DFT results

Compound & Functional & Length of the first reactant's gallium–fluorine bond undergoing reaction [angstrom] & Mayer bond order (MBO) of the reactive Ga–F bond in the first reactant & Hirshfeld charge of Ga in the first reactant [e] & Si–N bond length (reacting bond, second reactant) [angstrom] & Mayer's bond order for the reacting silicon-nitrogen bond in the second-listed reactant & q$_{Hirshfeld}$(Si) in reactant 2 [e] \\
\hline
the gas-phase ligand exchange GaF3 + SiH3N(CH3)2 → Ga(N(CH3)2)F2 + SiH3F & ωB97X-D3(BJ) & 1.73 & 1.06 & 0.83 & 1.72 & 1.11 & 0.34 \\